compound; system; theory; remark; isotropic ⁶⁹Ga hyperfine coupling [MHz]; principal ⁶⁹Ga hyperfine value (smallest in size) [MHz]; principal ⁶⁹Ga hyperfine value (middle in size) [MHz]; principal ⁶⁹Ga hyperfine value (largest in size) [MHz]
amorphous In-Ga-Zn oxide (In:Ga:Zn = 3:2:1); "Ga atom (neighbours O at 1.82, 1.87 and 1.94 Å; nearest metal Zn at 2.80 Å; 2.2 Å from the defect) with the most spin in its sphere at an O vacancy (charge +1; the missing O was bonded to 1 In and 2 Ga; nearest metals In at 2.1 Å, Ga at 2.2 Å, Ga at 2.4 Å, Ga at 3.2 Å and In at 3.8 Å)"; HSE06 on r2SCAN geometries; "not checked against measurements; a learned potential made the glass; this method's Ga and In couplings were 30 to 70% too small in two measured radicals; the isotropic part lacks core polarization; this form is never the stable one in HSE06"; 3248; 3167; 3168; 3409
amorphous gallium-zinc oxide (1:1 Ga:Zn); "Ga atom (neighbours O at 1.83, 1.91, 1.92 and 1.95 Å; nearest metal Zn at 2.78 Å; 1.81 Å from the defect) at an O vacancy (charge +1; the missing O was bonded to 2 Ga and 2 Zn; nearest metals Ga at 1.8 Å, Ga at 1.8 Å, Zn at 2.3 Å, Zn at 2.4 Å and Zn at 3.5 Å)"; HSE06 on r2SCAN geometries; "not checked against measurements; a learned potential made the glass; this method's Ga and In couplings were 30 to 70% too small in two measured radicals; the isotropic part lacks core polarization; this form is never the stable one in HSE06"; 162; 150; 153; 184